First-principles data

Q: What does EAM (force field) give for the Cu3Al(10-10) surface [#194] (film thickness 8.9 Å)?
A: The surface energy γ is 1.34 J m⁻².

Q: What does vdW-DF-C09 give for spinel Mg2VO4?
A: The electronic DOS in a window of about ±0.4 eV centered on the Fermi energy is 0.368 states/eV per atom, the electron spin polarization in an energy window around EF is 99.84 % and the max. atomic spin moment ms is 0.946 μ_B.